| formula | system | theory | remark | result |
|---|---|---|---|---|
| carbon segregated at the Mo(110)∥N-terminated wz-AlN(000$\bar{1}$) coincidence interface | 0.84 nm² of interface per solute atom, surface cell ratio 6:5, relative rotation 19.5°, residual AlN strain 1.4% / -0.6% | r²SCAN | not checked against measurements; an idealized interface, with no sites tried inside the AlN | free-surface segregation energy from an interstitial site in bulk Mo (negative if bound) (solute on the Mo fracture surface) -1.68 eV |
| O segregant at the Ta-terminated Mo(110)/WC-type TaN(0001) coincidence interface | 1.05 nm² of interface per solute atom, surface cell ratio 15:14, relative rotation 0.4°, residual TaN strain 1.4% / -0.7% | r²SCAN | not checked against measurements; an idealized interface, with no sites tried inside the TaN; the host has moments that may be an artifact | free-surface segregation energy from an interstitial site in bulk Mo (negative if bound) (solute on the Mo fracture surface) -4.17 eV |
| O solute atom in the [001]-tilt Σ5 (310) symmetric grain boundary of bcc Mo | Γ = 1/0.78 atoms/nm² | r²SCAN | not checked against measurements | free-surface segregation energy from an interstitial site in bulk Mo (negative if bound) (solute at its most stable site on either fracture surface) -4.32 eV |
| O segregated to the coincidence interface between Mo(110) and Ti(0001) | 1.05 nm² of interface per solute atom, supercell with 15:14 surface cells, rotation angle 0.4°, in-plane strains in Ti of 1.4% and -0.6% | r²SCAN | not checked against measurements; an idealized interface, with no sites tried inside the Ti; the partner has distorted; a lower, rearranged form isn't counted; the host has moments that may be an artifact | free-surface segregation energy from an interstitial site in bulk Mo (negative if bound) (solute on the Ti fracture surface) -5.85 eV |
| C-decorated Mo(110)–bcc Ta(110) coincidence interface | 0.63 nm² of interface per solute atom, supercell with 9:8 surface cells, rotation angle 19.5°, in-plane strains in Ta of 1.1% and 1.1% | r²SCAN | not checked against measurements; an idealized interface, with no sites tried inside the Ta; an atom of the conductor has entered the other material | free-surface segregation energy from an interstitial site in bulk Mo (negative if bound) (solute on the Mo fracture surface) -1.77 eV |